DFT results

clean Si0.25Ge0.75(001)-2×1, band of the antisymmetric Si-Cl stretch of Cl bonded to Si (one mode per cell) at the reacting site after the step SiH2Cl2(g) → SiHCl2* + H* (at the two atoms of one dimer (bare Si and bare Si)), A$_{cell}$ = 2.5 nm²
functional: r2SCAN+rVV10
remark: the product may have lower forms
band position (harmonic approximation): 560 cm-1

pristine W(110), ordered monolayer of the amine C18H39N (R-NH2 → RNH2*, R = octadecyl), surface density 4.72 molecules per nm², 1 in each cell
functional: rev-vdW-DF2
remark: this kind of calculation missed its lab check; such changes were mostly too negative
work function difference (coated minus uncoated): -2.93 eV

Si(100)-(2×1) with two H atoms per dimer, one at each end, B atom (in BCl2; bonded to 2 Cl, and to Si of the surface) of the adsorbed product of the step Si-H* + BCl3 → Si-BCl2* + HCl, surface concentration Γ = 0.85 nm⁻²
functional: PBEsol ΔSCF on r2SCAN+rVV10 geometries
remark: not checked against measurements; the product may have lower forms; less sure, as electrons probably drifted into a level that the hole pulls down
boron 1s core-electron binding energy shift (ΔCEBE) from B bonded to 3 Cl in gaseous BCl$_{3}$: -4.02 eV

reaction Se(SiH$_{3}$)Cl(g) → Se(SiH$_{3}$)(g) + Cl(g)
functional: ωB97M-V//ωB97X-D3(BJ)
remark: not checked against measurements
dissociation energy at 0 K: 2.53 eV